Crystal & Symmetry & System & Functional & Remark & Result \\
\hline
AlB2N2P & Imm2 & - & PET-MAD-S 1.6 (machine-learned potential) & - & minimum optical phonon frequency ω_min at the Γ point (imaginary modes negative) 135.7 cm^-1 \\
MoSTe & P63mc & - & r2SCAN+rVV10 & - & calculated band gap Eg 0.44 eV \\
HfS4Ti & P-3m1 & As dopant on a S site (next to 3 Ti), substituted fraction x = 1/16 & PBE+D3(BJ) & doubtful & net spin magnetic moment per cell 0.253 μB; max. atomic spin moment ms 0.052 μB \\
CN2Nb2Ta & P3m1 & Mo dopant on a Nb site (next to 6 N), substituted fraction x = 1/8 & DFT-r2SCAN & - & ΔE_sub 0.97 eV \\
HfSi2Ti(110) surface & P21/m & d_slab = 12.0 Å & DFT-r2SCAN & - & N(E) within ~0.2 eV of EF 0.584 states/eV per atom \\
S2Se3TeTi3 & - & ultrathin sheet & DFT (LDA) & - & N(E) within ~0.4 eV of EF 0.329 states/eV per atom \\
Mg2Mn3O8 & C2/m & - & TPSS & doubtful: it includes the strain energy of another functional's geometry & formation energy per atom -2.11 eV atom⁻¹ \\
2H-S2Ta & P63/mmc & - & PBE+D3(BJ) & - & N(E) within ~0.2 eV of EF 0.752 states/eV per atom \\
BaO6SnSrTi & F-43m & - & DFT-PBE & doubtful: the cell and its end members may not have kept one structure & energy relative to the composition-weighted average of Ba2SnTiO6 and Sr2SnTiO6 in their Fm-3m forms 4.552 meV per atom \\
MoS4Ta & P-6m2 & Nb dopant on a Mo site, substituted fraction x = 1/4 & SevenNet-l3i5 (machine-learned potential) & doubtful: it includes the strain energy of another functional's geometry & ΔE_sub -0.51 eV \\
LuSi2NbO8 & I-4m2 & Ga substituting for Si (site 1 of 2), 1 in 6 & DFT-PBE & doubtful: it includes the strain energy of another functional's geometry & ΔE_sub 5.82 eV \\
LuOs2Si2 & I4/mmm & - & PET-OMAD-S (machine-learned potential) & - & formation energy per atom -0.64 eV atom⁻¹ \\